Crystal, Space group, Case, Method, Remark, ΔEf [eV]
rhombohedral Ta2V3Co, R-3m, "neutral interstitial nitrogen atom (N_i), 24-atom simulation cell, with respect to the elemental phases", MS-B86bl, doubtful: it includes the strain energy of another functional's geometry, -0.33
triclinic Hf2Zr2C3, P-1, "neutral zirconium on the hafnium site (ZrHf), 28-atom simulation cell, with respect to the elemental phases", MACE-MPA-0 (machine-learned potential), -, 0.21
rhombohedral Ru2CoNi2Al3, R3m, "neutral ruthenium vacancy (VRu) (14-fold site), 32-atom simulation cell, with respect to the elemental phases", N12, doubtful: it includes the strain energy of another functional's geometry, 1.46
SnTe2, P-3m1, "neutral Te interstitial, 27-atom cell, Te-rich", MS0, doubtful: it includes the strain energy of another functional's geometry, 2.22
tetragonal PtPd6Cu, P4/mmm, "neutral copper on the platinum site (CuPt), 32-atom simulation cell, with respect to the elemental phases", r2SCAN+SOC, -, -0.20
tetragonal La6YS8, I4/mmm, "neutral sulfur vacancy (VS) (5-fold site), 30-atom simulation cell, with respect to the elemental phases", HSE06, doubtful: it includes the strain energy of another functional's geometry, 4.94
monoclinic Mg2La3Ga9, C2/m, "neutral magnesium on the gallium site (MgGa) (3-fold site), 28-atom simulation cell, with respect to the elemental phases", PET-MAD-S 1.6 (machine-learned potential), -, 0.45
rhombohedral YScAsSe, R3m, "neutral yttrium vacancy (VY), 52-atom simulation cell, with respect to the elemental phases", r2SCAN+SOC, doubtful: it includes the strain energy of another functional's geometry, 2.53
tetragonal Cd4S3Se, P-4m2, "neutral cadmium vacancy (VCd) (next to 2 S and 2 Se), 32-atom simulation cell, with respect to the elemental phases", LDA, -, 3.55
Ru2GaP, P4/mmm, "neutral Ru vacancy, 32-atom cell, from the pure elements", r2SCAN+SOC, doubtful: it includes the strain energy of another functional's geometry, 1.36
rhombohedral GaAlSe3, R3c, "neutral gallium vacancy (VGa), 30-atom simulation cell, with respect to the elemental phases", PET-OMAD-S (machine-learned potential), -, 2.93
Sc3S2, R-3m, "neutral Ar interstitial, 35-atom cell, Sc-rich", vdW-DF3-opt2, doubtful: it includes the strain energy of another functional's geometry, 3.44
rhombohedral Ga5Al2As6Sb, R3m, "neutral antimony interstitial (Sb_i), 42-atom simulation cell, with respect to the elemental phases", r2SCAN+D3(BJ), doubtful: it includes the strain energy of another functional's geometry, 3.84
tetragonal HfZr4C5, I4/mmm, "neutral carbon vacancy (VC) (next to 4 Hf and 2 Zr), 50-atom simulation cell, with respect to the elemental phases", HSE06, doubtful: it includes the strain energy of another functional's geometry, 0.96
CoAl3, Cmcm, "neutral Al vacancy (13-fold site), 24-atom cell, Co-rich", LDA, doubtful: it includes the strain energy of another functional's geometry, 1.33
trigonal Ni3Cu2Al, P-3, "neutral nickel on the aluminum site (NiAl), 36-atom simulation cell, with respect to the elemental phases", PBEsol, -, 1.91
triclinic SiGe, P1, "neutral germanium vacancy (VGe) (site 2 of 7), Ge-rich limit, 28-atom supercell", r²SCAN, doubtful: a label or description may not fit the structure that was computed, 3.38
YInSe2, R3m, "neutral Y vacancy, 28-atom cell, from the pure elements", r²SCAN, -, 4.77
tetragonal In2SbBi, I-42d, "neutral indium vacancy (VIn), 32-atom simulation cell, with respect to the elemental phases", r²SCAN, doubtful, 2.11
CdZn3S3Se, P3m1, "neutral Zn vacancy (next to 1 S and 3 Se), 32-atom cell, from the pure elements", r²SCAN, -, 3.88
orthorhombic Sn4As3S, Cmmm, "neutral arsenic vacancy (VAs) (site 2 of 2), 32-atom simulation cell, with respect to the elemental phases", HSE06, doubtful: it includes the strain energy of another functional's geometry, 0.55
cubic SrLaCoH6, F-43m, "neutral lanthanum interstitial (La_i), 36-atom simulation cell, with respect to the elemental phases", r²SCAN, doubtful, 4.48
orthorhombic TaCl3Br, Immm, "neutral chlorine vacancy (VCl) (1-fold site), 30-atom simulation cell, with respect to the elemental phases", HSE06+D3(BJ), doubtful: it includes the strain energy of another functional's geometry, 3.04
hexagonal Ta4SnC2As, P-6m2, "neutral tin on the arsenic site (SnAs), 32-atom simulation cell, with respect to the elemental phases", PBEsol, -, 1.85
cubic trimanganese silicide, Fm-3m, "neutral silicon vacancy (VSi), Mn-rich limit, 32-atom supercell", r²SCAN, doubtful, 2.11
trigonal Pt7Cu2, P-31m, "neutral interstitial boron atom (B_i), Pt-rich limit, 27-atom supercell", PET-MAD-S 1.6 (machine-learned potential), -, -0.07
orthorhombic Y5InAl2, Fmmm, "neutral aluminum on the yttrium site (AlY) (4-fold site), 32-atom simulation cell, with respect to the elemental phases", PET-OMat-S (machine-learned potential), -, 0.05
tetragonal Sr2IrPt3Ge4, P-4m2, "neutral germanium interstitial (Ge_i), 30-atom simulation cell, with respect to the elemental phases", r²SCAN, -, 2.64
orthorhombic GaAlAsSb, Pmm2, "neutral gallium vacancy (VGa) (site 1 of 3), 24-atom simulation cell, with respect to the elemental phases", r²SCAN, -, 0.46
orthorhombic V2W2CN3, Fmm2, "neutral nitrogen vacancy (Vac_N) (next to 4 V and 2 W), 24-atom simulation cell, with respect to the elemental phases", r²SCAN, -, 3.52
In7GaAs6Sb2, Pm, "neutral Sb vacancy (next to 4 In), 32-atom cell, from the pure elements", PBEsol, -, 2.00
tetragonal TiRuIrSn, I-4m2, "neutral ruthenium on the tin site (RuSn), 32-atom simulation cell, with respect to the elemental phases", PBEsol, -, 1.26